| Formula | Symmetry | Functional | Lattice constant a [Å] | Lattice constant c [Å] | Density [g/cm³] | Mean distance to the nearest neighbour [Å] |
|---|---|---|---|---|---|---|
| SiSn | P6_3mc | DFT-PBEsol | 4.233 | 13.87 | 4.530 | 2.592 |